First-principles data

1. selenium monosulfide [P212121]: r2SCAN+rVV10 formation energy 0.06 eV per atom
2. Y6As3PSe2 [C2/m]: DFT-r2SCAN formation energy -1.96 eV per atom